Zn at the coherent twin boundary of a Σ3 (111)[1-10] symmetric tilt bicrystal of fcc Rh (dopant on Rh site, 1.33 dopant atoms/nm²) was studied in DFT-r2SCAN, where its minimum Zn-Rh distance equals 2.69 Å, its Q_Bader of solute Zn equals 0.51 e and its segregation-induced normal expansion of the grain boundary, relative to the undecorated boundary equals 0.00 Å.
A surface Si atom (bonded to 3 N, and to N of the adsorbate; 0.2 Å below the adsorbate-free surface's top heavy atom) beside reacted SiH2(NEt2)2 (split into C8H21N2Si (on N and Si) and H (on Si)) on clean β-Si3N4(0001) surface (surface coverage 0.67 nm⁻²) was studied in r2SCAN on r2SCAN+rVV10 geometries (remark: the surface is metastable, as it has a lower form; other products may be lower), where its ground-state q_Bader(Si) equals 3.02 e and its net Bader charge of the core-ionized silicon atom, core-hole charge included equals 2.85 e.
An O atom (bonded to 4 Zn; 3.63 Å from the defect) at an O vacancy holding two H (charge +2; as one H on metal and a hydroxyl; the missing O was bonded to 4 Zn; nearest metals Zn at 1.8 Å, Zn at 1.9 Å, Zn at 2.1 Å, Zn at 2.4 Å and Zn at 3.4 Å) in amorphous Ga-Zn oxide (Ga:Zn = 1:2) was studied in DFT-r2SCAN (remark: not checked against measurements; a learned potential made the glass; without the cell's charged background, about 0.2 eV higher per unit of positive charge; with the core hole its sign may differ), where its O 1s XPS binding energy shift (initial-state approximation) referenced to the mean of all O sites in the defect-free film equals 0.64 eV and its initial-state O 1s core-level binding energy shift relative to the same atom in the defect-free structure equals 0.12 eV.
Within rev-vdW-DF2//r2SCAN+rVV10, the etch reaction 1/2 Al2O3(s) + 3 HCl(g) + N2H4(g) → AlCl3(N2H4)(g) + 1.5 H2O(g) of Al2O3 in its bulk form (R-3c) (remark: only r2SCAN+rVV10 has a lab check's verdict) is found to have an overall reaction energy per atom removed of -0.29 eV.
Within DFT-r2SCAN, substitutional tin on an tungsten site in a-WSi2 (avg. over sites) (remark: not checked against measurements; a learned potential made the glass; sites were chosen for an easy hop of the host's atom) is found to have a migration barrier into a neighboring W vacancy of 0.90 eV.
Within harmonic transition-state theory on optB88-vdW//rev-vdW-DF2, the reaction Si2Cl6* → SiCl2SiCl3* + Cl* on Si-terminated PtSi(011) (axes b < a < c) precovered with 3.8 CH3 per nm² (surface cell area 1.58 nm²) (remark: the same calculation in rev-vdW-DF2 missed its lab check on clean surfaces' barriers; DFT didn't follow the whole path; may be too fast, as any rise to the separated fragments isn't counted) is found to have a log10 of the forward rate constant in s⁻¹ at 200 °C of 7.1, a log10 of the forward rate constant in s⁻¹ at 300 °C of 7.9, a log10 of the forward rate constant in s⁻¹ at 400 °C of 8.5 and a log10 γ (reaction probability per gas-phase collision with the surface, no blocking by the layer, 300 °C) of -2.4.
Within DFT-r2SCAN, an O atom (neighbours Ga at 1.86 Å (which has 4 O), In at 2.06 Å (6 O), In at 2.17 Å (6 O); 3.73 Å from the defect) at an O vacancy with one H 4.1 Å away (charge -1; as H on metal; the missing O was bonded to 3 In and 1 Ga; the metals nearest to the vacant site are In at 1.6 Å, In at 1.7 Å, In at 2.5 Å, In at 3.3 Å and In at 3.4 Å) in amorphous In-Ga-Zn-O (In:Ga:Zn = 4:1:1) (remark: such values missed their lab check; a learned potential made the glass; it may ionize in a larger cell; metals trap two of the electrons, and in HSE06 such forms are almost never as stable as charge +1) is found to have a ¹⁷O QCC (C_Q) of 4.48 MHz and a ηQ of 0.33.
Within r2SCAN+rVV10//rev-vdW-DF2, the reaction 2 Mo2N(s) + N2H4(g) → 4 MoN(s) + 2 H2(g) (remark: not checked against measurements) is found to have a ZPE-uncorrected reaction energy (electronic energies only) of -2.53 eV, a free energy change of the reaction at 200 °C, 1 bar of each gas of -3.21 eV, a free energy change of the reaction at 300 °C, 1 bar of each gas of -3.26 eV and a free energy change of the reaction at 400 °C, 1 bar of each gas of -3.31 eV.